Calculated properties

Crystal & System & Theory & Remark & Ionization potential [eV] \\
\hline
WTe2 & sheet, -0.8% biaxial strain in its plane & LAK & - & 4.67 \\
SnGeO$_2$ & ultrathin sheet & WC & - & 5.33 \\
SnZnPCl & sheet & DFT-PBEsol & doubtful & 4.83 \\
CaH4CdO4 & sheet & optB88-vdW & - & 4.90 \\
Ge$_4$Te$_3$S & ultrathin sheet, biaxial strain ε$_∥$ = +2.4% & DFT-PBE & - & 4.62 \\
PtTiS$_2$Te$_2$ & ultrathin sheet, same cell size and shape as ZrPtS$_2$Te$_2$ & DFT-PBE & doubtful & 4.69 \\
NbSeI2 & sheet, +2.4% biaxial strain in its plane & DFT-PBEsol & - & 5.17 \\
Zr$_2$Hf$_3$S$_{10}$ & ultrathin sheet, uniaxial Δa/a$_0$ = +1.5%, with a the shortest lattice vector & DFT-PBEsol & - & 6.32 \\
SnSb$_2$Te$_4$ & ultrathin sheet & rev-vdW-DF2 & - & 4.94 \\
Sn$_2$S$_3$Se & ultrathin sheet & DFT-PBEsol & doubtful & 6.12 \\
Ge$_2$SSe & ultrathin sheet, biaxial strain ε$_∥$ = +2% & WC & - & 4.72 \\
PdTe$_2$ & ultrathin sheet, biaxial strain ε$_∥$ = +2% & optB88-vdW & - & 5.32 \\
ZrPI & sheet, +2% biaxial strain in its plane & HSE06@PBE & doubtful & 6.95 \\
InSbSeTe$_2$ & ultrathin sheet & HSE06@PBE & doubtful & 5.44 \\
Sn$_3$MgO$_4$ & ultrathin sheet & LAK & doubtful & 5.61 \\
PtSe$_2$ & ultrathin sheet & revPBE & - & 5.70 \\
SnPbSSe & sheet & DFT-PBE & doubtful: the k-points may have missed a band edge, or a crossing of bands & 3.94 \\
Sb4Se3Te3 & sheet, +3% biaxial strain in its plane & rSCAN & - & 5.50 \\
In3GaTe2Se2 & sheet & DFT (LDA) & doubtful & 5.76 \\
PtZrS$_2$Se$_2$ & ultrathin sheet, in-plane uniaxial ε = +0.75%, ⊥ shortest lattice translation & TPSS & doubtful & 5.45 \\
BiSnSbTe$_4$ & ultrathin sheet, biaxial strain ε$_∥$ = -3% & PW91 & - & 4.77 \\
ScSnSbS4 & sheet & DFT-PBEsol & doubtful & 5.22 \\
BiSbSe$_3$ & ultrathin sheet, uniaxial Δa/a$_0$ = -2%, with a the shortest lattice vector & DFT (LDA) & doubtful & 5.86 \\
As$_2$Sb$_2$STe$_5$ & ultrathin sheet & HSE06@PBE & doubtful & 5.33 \\
Tl$_2$ClI & ultrathin sheet, biaxial strain ε$_∥$ = +3% & rSCAN & doubtful & 5.49 \\
AuHO$_2$ & ultrathin sheet, uniaxial Δa/a$_0$ = +1.5%, with a the shortest lattice vector & DFT (LDA) & doubtful & 6.19 \\
Ge$_2$NCl & ultrathin sheet & DFT-PBE & - & 4.69 \\
WMoS$_4$ & ultrathin sheet, in-plane uniaxial ε = +3%, ⊥ shortest lattice translation & HSEsol & - & 6.26 \\
W2MoTe2SSe3 & sheet, -1.5% biaxial strain in its plane & HSE06@PBE & doubtful & 5.02 \\
Sn$_2$ZrS$_3$Se$_3$ & ultrathin sheet, same cell size and shape as TiSn$_2$S$_3$Se$_3$ & DFT (LDA) & doubtful & 6.25 \\
SnS2 & sheet & HSE06@PBE & - & 7.38 \\
NbTaSe$_2$S$_2$I$_4$ & ultrathin sheet, in-plane uniaxial ε = +0.75%, ⊥ shortest lattice translation & DFT (LDA) & - & 5.28 \\